Calculated properties

r2SCAN meta-GGA run on Si in fcc Rh: grain-boundary diffusion, Σ9 (221)[1-10] symmetric tilt (remark: this method missed its lab check) finished: segregation energy from the energetically most favorable site in bulk rhodium (negative if exothermic) = -0.55 eV
rev-vdW-DF2 run on I loss from adsorbed Mo(NH2)I4 to give Mo(NH2)I3* and I* on β-Mo2N(001) with Mo/N termination (remark: this method missed its lab check; close to its periodic image, so may depend on the cell's size; no saddle, as the path falls straight to the products) finished: forward barrier on the proposed reaction coordinate, measured from the adsorbed reactant = 0.11 eV
r2SCAN+rVV10 + harmonic transition-state theory on rescaled r2SCAN geometries and vibrations run on AlIr (No. 221), diffusion of interstitial argon (remark: not checked against measurements; the real crystal is probably full of vacancies, unlike this ideal one; the small cell strains the interstitial, raising its energy; the small cell strains the saddle, raising its energy; most of the impurity would be trapped at vacancies, so a measured diffusivity would be lower) finished: base-10 logarithm of the diffusivity D (m²/s) at 100 °C = -13.2, base-10 logarithm of the diffusivity D (m²/s) at 400 °C = -10.4, base-10 logarithm of the diffusivity D (m²/s) at 800 °C = -9.1, activation energy for diffusion from the Arrhenius slope at 400 °C = 0.46 eV, log10 of the diffusion pre-exponential factor D0 (m²/s) at 400 °C = -7.0
ωB97M-V//r2SCAN+rVV10 run on fluorinated rutile SnO2(110), with 9.3 F per nm², reaction Sn* + 4 F* + PEt3(g) → Sn vacancy + SnF4(PEt3)(g) at a top Sn atom (originally bonded to 5 O and 1 F), 1.29 nm² cell (remark: not checked against measurements; sensitive to the slab's thickness) finished: overall reaction energy per atom removed = 4.45 eV
PBEsol ΔSCF on r2SCAN+rVV10 geometries run on GaN(0001) with 0.75 ML OH and 0.25 ML H2O together capping every top Ga atom, C atom (in C6H8N, which has no bond to the surface; bonded to H and 2 C; one of 5 alike) of reacted aniline (turned into C6H8N (with H from the slab, with no bond to the surface)), surface coverage 0.95 nm⁻² (remark: not checked against measurements; the slab has an unscreened polarization field; the surface is metastable, as it has a lower form; other products may be lower) finished: core-electron binding-energy shift of C 1s relative to C bonded to H and 2 C in aniline vapour, averaged over 5 such atoms = 0.23 eV
CCSD(T)//ωB97X-D3(BJ) run on protonolysis reaction In(CH3O)2(CH3)(g) + CH3OH(g) → In(CH3O)3(g) + CH4(g) (remark: the same calculation in ωB97M-V missed its lab check on activation energies; its basis overbinds saddles with such heavy atoms, so the barrier is probably too low) finished: singlet TS enthalpy relative to isolated reactants (T = 298 K) = 68.8 kJ mol⁻¹
rev-vdW-DF2//r2SCAN+rVV10 run on Ir(111) + 11.8 O/nm² (adsorbed on the bare surface), removal of one surface atom as Ir(g), cell area 0.76 nm² (remark: not checked against measurements; a rebuilt layer, which a real surface needn't reach; an upper bound) finished: lowest-energy removal cost among the sites examined, any ligands taken off the surface = 7.87 eV
rev-vdW-DF2//r2SCAN+rVV10 run on Ge(111) surface with each top-layer Ge bonded to one Cl, after 14.4 O/nm² are adsorbed, removal of one surface atom as GeO(g), cell area 1.25 nm² (remark: not checked against measurements; a rebuilt layer, which a real surface needn't reach; an upper bound) finished: lowest-energy removal cost among the sites examined, any ligands taken off the surface = 3.89 eV
HSE06 on r2SCAN+rVV10 geometries run on non-polar orthorhombic (Pbcn) HfO2 with Al on 3.12% of the cation sites and H on 1.56% of the anion sites, stress-free, one quasi-random Hf31AlO63H cell (remark: not checked against measurements) finished: energy relative to the polar orthorhombic Pca2_1 phase = -6.8 meV per formula unit
RPBE//r2SCAN+rVV10 run on Au(100) + 11.9 I/nm² (adsorbed on the bare surface), cell area 1.34 nm² (remark: a lower structure may exist; a rebuilt layer, which a real surface needn't reach; r2SCAN+rVV10 missed its lab check on level shifts) finished: electronic work function = 5.25 eV, Φ(modified) − Φ(unmodified) = 0.40 eV
r2SCAN meta-GGA run on Ru at the coincidence interface of Ir(111) with β-Si3N4(0001), one solute atom per 1.60 nm², matched at 25:3 surface cells, rotated by 30°, Si3N4 strained by 3.2% and 3.2% (remark: not checked against measurements; an idealized interface, with no sites tried inside the Si3N4) finished: segregation energy at the most stable site, relative to a substitutional site in bulk Ir (negative = favorable segregation) = -0.07 eV
r2SCAN on r2SCAN+rVV10 geometries run on non-crystalline Si2N2O with 1.7 NH2, 3.4 OH and 3.4 NH terminations per nm², surface O atom (bonded to Si, and to Al of the adsorbate; accepting an H bond from N; 0.4 Å below the adsorbate-free surface's top heavy atom) beside intact adsorbed AlCl3, surface coverage 0.85 nm⁻² (remark: one small patch, and a learned potential made the glass; the surface is metastable, as it has a lower form; a bond of the surface opens) finished: Q_Bader of O (ground state) = -1.62 e, Bader charge on O in the core-hole state, including the charge of the hole = -0.91 e
G₀W₀@r2SCAN + r2SCAN relaxation energies run on AlInP2 (No. 115), interstitial boron atom (remark: a lower state may be missing; not converged with the cell's size; not checked against measurements) finished: (+1/+3) level relative to the valence band maximum = 0.52 eV, (0/+1) level relative to the valence band maximum = 1.64 eV, (-1/0) level relative to the valence band maximum = 1.85 eV
ωB97X-D3(BJ) run on gas-phase ligand-exchange reaction TiI4 + Ga(CH3)3 → Ti(CH3)I3 + Ga(CH3)2I finished: molar entropy of the transition structure for elementary step 2 of 2 on the singlet PES relative to the separated reactants (298 K, 1 bar) = -172.1 J/(mol K), zero-point energy contribution to the transition-state enthalpy relative to the separated reactants (singlet pathway, step 2 of 2) = 4.1 kJ mol⁻¹
PBEsol on HSE06 geometries run on 3C-carborundum, vacancy-phosphorus pair (V_C–P_Si), 3C polytype, charge +2, spin 1/2, about C3v symmetry, nucleus: C with 1 P at 1.82 Å and 3 Si at 1.91 Å, 1.82 Å from the atom with the most spin, mean of 3 alike finished: ¹³C Fermi contact term a = 15.1 MHz, anisotropic ¹³C HFC A_aniso (A∥ = A_iso + 2A_aniso) = 5.49 MHz, local spin population from Voronoi analysis = 0.052 electrons
HSE06 on r2SCAN+rVV10 geometries run on 2H-MoS2 (P63/mmc) with a substitutional C_S density of 7.7×10²⁰ cm⁻³ (2.08% of the S sublattice), layered bulk, neutral dopants in a periodic supercell, undoped r2SCAN+rVV10 lattice parameters, without SOC (remark: not checked against measurements; one dopant per cell can't show mixed charge states) finished: no. of free carriers per dopant (host conduction or valence band) = 0.00
HSE06 hybrid DFT run on baddeleyite (zirconium(IV) oxide), scandium-nitrogen pair (Sc_Zr–N_O), charge -1, spin 1/2, on the O site with 4 Zr at a mean 2.21 Å, about C1 symmetry, nucleus: Zr with 6 O at 2.09 to 2.25 Å and 1 N at 2.21 Å, 2.21 Å from the atom with the most spin (remark: this charge is never the stable one; the isotropic part is numerically unsure by about 3 MHz; the isotropic part lacks core polarization) finished: ⁹¹Zr principal hyperfine coupling constant of smallest magnitude = 9.67 MHz, A(⁹¹Zr) principal value (middle in magnitude) = 10.2 MHz, largest-magnitude principal value of the ⁹¹Zr hyperfine tensor = 12.1 MHz
GGA-PBEsol run on polar Pca2₁ phase of HfO2 with 6.25 cat.% Nd and compensating vacancies on 1.56% of O sites, uniform switching with polar-spacer interchange, (001) film, ε_biax = 0%, one quasirandom Hf30Nd2O63 cell (remark: the same calculation in r2SCAN+rVV10 missed its lab check; real films switch at far lower fields) finished: Ec (intrinsic, max. path slope, forward) = 16.2 MV/cm, homogeneous-switching coercive field from the path's steepest slope, backward = 9.8 MV/cm
r2SCAN-D4/SMD//B3LYP-D4 run on Ga–As bond cleavage in Ga(OH)2(H2O)-AsH2 (a cluster model of GaAs) by HF in aqueous solution, alternative path (not the lowest found) with the incoming ligand adding to the metal first, 6 extra explicit waters, 1 M etchant (remark: this method missed its lab check; the metal has fewer neighbors than in many solids, so may react far more easily than its film; the metal may hold too few waters; ωB97M-V's barriers on metals are below measured ones) finished: activation free energy at 25 °C (largest rise from the reactants or any earlier minimum) = 72.8 kJ mol⁻¹
LAK on r2SCAN geometries run on amorphous multicomponent oxide with In, Ga and Zn cations in a mole ratio of 2:1:1, O atom (bonded to 1 In, 1 Ga and 1 Zn at 1.81 to 2.10 Å), melt-quench model no. 8, without defects (remark: such values missed their lab check; a learned potential made the glass) finished: NQCC C_Q for ¹⁷O = 4.80 MHz
r2SCAN meta-GGA run on amorphous In-Ga oxide (In:Ga = 1:2), In atom (bonded to 6 O; 3.90 Å from the defect) at an O vacancy (charge +2; the missing O was bonded to 2 Ga; nearest metals Ga at 1.9 Å, Ga at 2.7 Å, Ga at 2.8 Å, In at 2.8 Å and Ga at 3.1 Å) (remark: not checked against measurements; a learned potential made the glass; without the cell's charged background, about 0.2 eV higher per unit of positive charge; with the core hole its sign may differ) finished: initial-state contribution to the In 1s binding energy shift from the average over In atoms in the defect-free film = 0.39 eV, initial-state In 1s core-level binding energy shift relative to the same atom in the defect-free structure = -0.13 eV
r2SCAN + T-matrix and Boltzmann transport run on elemental silicon, molybdenum substitutional, q = -1, 1 unpaired spin, defect density 1e20 cm⁻³, without phonon-carrier scattering (remark: this method missed its lab check on dopants that give free carriers; leaves out scattering by the defect's spin or reorientation; sensitive to a small gap between the defect's levels) finished: κph at T = 200 K = 103 W/(m K), κph at T = 400 K = 57.7 W/(m K), κph at T = 600 K = 41.2 W/(m K)
rev-vdW-DF2 run on surface reaction MoO2Br2(ads) + SiCl3(ads) → MoO2Br(ads) + SiBrCl3(ads) on Si-terminated Mo5Si3(110) (remark: this method puts whole depositions too far uphill) finished: reaction energy with each species adsorbed separately = 1.03 eV
r2SCAN+rVV10 run on Si0.5Ge0.5(100) with Si–Ge dimers carrying OH on Si and H on Ge, on alternate sides of the row, etch step (*GeH)(*Si)2Si(OH) + HBr(g) → (*GeH)(*Si)SiBr(OH) + *SiH (HBr breaking the Si-Si back bond), site Si initially bonded to O (1.66 Å), Si (2.35 Å), Si (2.37 Å) and Ge (2.47 Å), 1.22 nm² cell (remark: this method missed its lab check on barriers; a lower path may exist; one random arrangement of the alloy; other bonds change too) finished: activation barrier relative to the adsorbed state = 1.37 eV, ETS relative to the separated reactants = 0.92 eV, transition-state energy relative to the final state, ETS − EFS = 1.50 eV
DD-RSH-CAM run on ZnMgSe2 (No. 115), interstitial ruthenium atom, alloy with an ordered atomic arrangement (remark: a lower state may be missing; this method missed its lab check) finished: most positive stable charge state = 2 e, lowest stable charge state = 0.00 e
optB88-vdW on rev-vdW-DF2 geometries run on unfunctionalized NiAl(110), ordered monolayer of the amine C8H19N (R-NH2 → RNH2*, R = octyl) (remark: not checked against measurements; a small difference, which magnifies errors) finished: grafting energy per additional molecule between grafting densities of 3.46 and 4.33 nm⁻² (negative = favourable) = -1.4 eV
RPBE at r2SCAN's lattice run on polar orthorhombic hafnium(IV) oxide (No. 29), strontium-nitrogen pair (Sr_Hf–N_O), net charge +1, oxygen site of coordination number 3, defect symmetry C1 (remark: the structure may be metastable in r2SCAN) finished: ⟨d(N–O)⟩ over 2 O neighbors of the defect N = 1.480 Å
DFT-LDA run on perovskite CaTiO3 with 2 Pb for Ca in 8 formula units, one quasi-random cell, stress-free, space group P42mc, pseudocubic axes a ≤ b ≤ c (remark: not checked against measurements) finished: lattice constant a = 3.795 Å, b = 3.795 Å, length of lattice vector c = 3.843 Å, volume per formula unit = 55.34 Å³
r2SCAN meta-GGA run on Al3Cu2 (No. 164), interstitial oxygen atom, after kicking one copper atom out of its site (remark: not checked against measurements; a lower pair with a displaced host atom isn't counted) finished: formation energy above that of the most favorable O site, at the Cu-rich extreme where the formation energy of a native defect falls to zero = 0.00 eV, formation energy above that of the most favorable O site, at the Al-rich extreme where the formation energy of a native defect falls to zero = 0.31 eV, relative formation energy of O (most stable site = 0) at chemical potentials midway between the two limits = 0.08 eV
transition-state theory on r2SCAN+rVV10 run on amorphous LaAlO3, reaction Al-O + H2O → Al-OH + H-O of one molecule with one Al-O bond, at one 1.78 Å bond picked as typical, with the attacked Al bonded to 4 O, and the leaving O to 2 Al and 1 La at angles of 114° and 122° to the bond (remark: not checked against measurements; a learned potential made the glass; other bonds change too; may be several orders of magnitude too high; the search is unsure in glasses with a metal; no tunnelling or back reaction) finished: log10(r/s⁻¹) for the per-bond rate r at 25 °C and an equilibrium gas pressure of 1 bar = -14.0
PBEsol on rescaled r2SCAN geometries run on Co (Fm-3m), C-O pair (interstitial C and interstitial O), 108-site supercell, 3.70 Å apart, sharing 1 host neighbour, C beside 6 Co, O beside 6 Co (remark: not checked against measurements) finished: binding energy (positive for attraction) = -0.138 eV
ωB97M-V/SMD//B3LYP-D4 run on solution-phase oxidation of the Si-Si linkage of SiH3-SiH3 (a molecular cluster representing silicon) by HO2⁻ in water, microsolvated by 6 additional H2O, etchant at 1 M, multistep oxidative route, not the lowest identified (remark: this method missed its lab check) finished: activation free energy at 25 °C (largest rise from the reactants or any earlier minimum) = 66.7 kJ mol⁻¹